compound & symmetry & system & functional & electron effective mass m* [m0] \\
\hline
BaAl$_{2}$B$_{2}$O$_{7}$ & #155 & under biaxial strain of +3% in the (0001) plane & GGA-PBEsol & 0.53 \\